Calculated properties

ωB97X-D3(BJ) gives gaseous Hf(NMe2)3(OAc)⁺ (doublet, cation of: (acetato)tris(dimethylamido)hafnium) a Hirshfeld charge on the Hf atom of 0.76 e, a least positive Hirshfeld charge on one dimethylamido ligand of -0.01 e, a most positive Hirshfeld charge on one dimethylamido ligand of 0.36 e, a Hirshfeld charge on the acetato ligand of -0.10 e, a Hirshfeld spin population on the Hf atom of -0.01 and a lowest Hirshfeld spin population on one dimethylamido ligand of 0.04.